Simulation summary

PBE run on InTe (10-10) (P63/mmc, no. 194), 11.2 Å film finished: work function Φ = 4.56 eV
PBEsol run on Ge2NbTi (010) (Cmmm, no. 65), 4.7 Å film finished: work function Φ = 3.85 eV
PBEsol run on Cu3Au-type Cu3Pt (111), 10.8 Å film finished: work function Φ = 5.04 eV
PBEsol run on NiSi2Ti (100) (Pmn21, no. 31), 5.7 Å film finished: work function Φ = 4.60 eV
PBEsol run on monoclinic C5Nb6 (110) (C2/m, no. 12), 13.5 Å film finished: work function Φ = 3.36 eV
r2SCAN run on CSi3 (11-20) (P3m1, no. 156), 6.8 Å film finished: work function Φ = 4.81 eV
LDA run on GeSbTi (100) (P4/nmm, no. 129), 9.2 Å film finished: work function Φ = 4.31 eV
PBE run on BFe (001) (Pnma, no. 62), 7.9 Å film finished: work function Φ = 4.58 eV; vs experimental value: BFe (Pnma): work function = 3.6 eV